DFT results

Crystal, Symmetry, Case, Method, Result
D022 TaPt₃, -, -, TM, N(E) within ~0.2 eV of EF 0.378 states/eV per atom; mean Fermi velocity ⟨vF⟩ 5.410 10⁵ m/s
WMoSn, I4/mmm, at a pressure of 4.5 GPa, PBEsol, lowest zone-center optical phonon frequency (negative if imaginary) 63.77 cm^-1
ScInSe₂, P6₃/mmc, (0001) in-plane biaxial strain of +1%, HSE06, strain along the (0001) plane normal -0.552 %
KAsF₄, C2, -, HISS, theoretical Eg (direct) 7.187 eV
Mo₂ReSSe₅, Cm, (001) in-plane biaxial strain of -1.6%, mBEEF, N(E) within ~0.2 eV of EF 0.452 states/eV per atom
InAl₃PAs₃, Pmm2, -, LDA, V/N 22.9 Å³ per atom
hexagonal Mn3Ge, P63/mmc, "+2.4% biaxial strain in the (0001) plane, other dimensions held", PET-OMat-S (machine-learned potential), lowest zone-center optical phonon frequency (negative if imaginary) 94.04 cm^-1
CoSnO₂, P6₃/mmc, -, LDA+SOC, N(E) within ~0.2 eV of EF 0.267 states/eV per atom